formula & space group & system & functional & remark & result \\
\hline
Co2NiCu2 & No. 12 & -1% uniaxial strain along [010] & EAM (force field) & - & energy relative to the unstrained structure 0.700 meV atom⁻¹; axial stress under uniaxial loading (tensile positive) -2.010 GPa \\
CrS & No. 194 & +1.2% biaxial strain in the (0001) plane & MACE-MPA-0 (machine-learned potential) & - & energy relative to the unstrained structure 2.082 meV atom⁻¹; average in-plane stress (tensile positive) 1.840 GPa \\
α-Zn3P2 & No. 137 & +2.4% uniaxial strain along [001] & PBEsol & - & energy relative to the unstrained structure 2.278 meV atom⁻¹; axial stress under uniaxial loading (tensile positive) 2.145 GPa \\
Ti4SnS10 & No. 12 & +2.4% biaxial strain in the (001) plane & rev-vdW-DF2 & - & energy relative to the unstrained structure 5.869 meV atom⁻¹; average in-plane stress (tensile positive) 2.048 GPa \\
La5Y3Sb8 & No. 166 & +2.25% biaxial strain in the (0001) plane & PBEsol & - & energy relative to the unstrained structure 7.744 meV atom⁻¹; average in-plane stress (tensile positive) 1.790 GPa \\
MnMo7 & P4/mmm & +1.6% biaxial strain in the (100) plane, other dimensions held & PBEsol & doubtful & energy relative to the unstrained structure 11.99 meV atom⁻¹ \\
Ir7Pt & No. 42 & +1.5% uniaxial strain along [001] & PET-OMAD-S (machine-learned potential) & - & energy relative to the unstrained structure 4.806 meV atom⁻¹; axial stress under uniaxial loading (tensile positive) 6.703 GPa \\
K3Mg2F7 & No. 139 & -2% biaxial strain in the (001) plane & PET-OMAD-S (machine-learned potential) & - & energy relative to the unstrained structure 4.632 meV atom⁻¹; average in-plane stress (tensile positive) -2.791 GPa \\
Mg4GaSn5 & No. 123 & +3% uniaxial strain along [110], other dimensions held & PET-OMAD-S (machine-learned potential) & - & energy relative to the unstrained structure 3.602 meV atom⁻¹; axial stress under uniaxial loading (tensile positive) 1.616 GPa \\
Rh2Co & No. 12 & -0.75% uniaxial strain along [010] & MACE-MPA-0 (machine-learned potential) & - & energy relative to the unstrained structure 0.863 meV atom⁻¹; axial stress under uniaxial loading (tensile positive) -2.814 GPa \\
Cs2UO2Cl4 & No. 12 & +4.5% biaxial strain in the (010) plane, other dimensions held & r2SCAN+SOC & - & energy relative to the unstrained structure 11.05 meV atom⁻¹; average in-plane stress (tensile positive) 1.132 GPa \\
CoCuInSb & No. 10 & +1.6% uniaxial strain along [010] & MACE-MPA-0 (machine-learned potential) & - & energy relative to the unstrained structure 1.094 meV atom⁻¹; axial stress under uniaxial loading (tensile positive) 1.223 GPa \\